At the r2SCAN level, the (11-20) surface of Bi2CuCs5 [R-3m] (t_film = 12.9 Å) shows an ionization potential of 2.03 eV. According to PBEsol, a neutral v(In) center (site 3 of 3) in ordered InP0.6Sb0.4 [C2] (40-atom simulation cell) has a calculated gap between filled and empty levels of 0.000 eV. At the vdW-DF3-opt2 level, a neutral Ca-on-Bi antisite (site 1 of 2) in Ca3BiO6 [R-3] (40-atom cell) shows a density of states within about 0.4 eV of the Fermi level of 1.084 states/eV per atom. According to HSE06, a neutral v(Sb) center in La4SbAs2Te [P2/m] (32-atom host supercell, chemical potentials taken from the elemental phases) (remark: doubtful: it includes the strain energy of another functional's geometry) has a formation energy of 3.52 eV. At the LDA level, the (111) surface of Cu3Au-type SnPt3 (t_film = 11.6 Å) shows a work function of 5.50 eV. According to HSE06, MnCoSn4 [I422] has a density of states within about 0.2 eV of the Fermi level of 0.330 states/eV per atom, a spin polarisation near the Fermi level of -8.26 % and a largest spin moment on one atom of 3.649 μB. At the PBEsol level, a thin (10-10)-oriented layer of Sc3As2S (~10 Å slab cut parallel to the {211} planes of the cubic parent structure) shows a lattice constant a of 3.769 Å, a lattice constant b of 9.220 Å, a mean distance to the nearest neighbour of 2.576 Å and a height between the outermost atoms of 8.842 Å. According to HSE06, a Np(U) center in UH2O4 [Cmce] (1 out of 8) has a calculated gap between filled and empty levels of 3.427 eV, a net spin moment of the cell of 1 μB and a largest spin moment on one atom of 1.126 μB.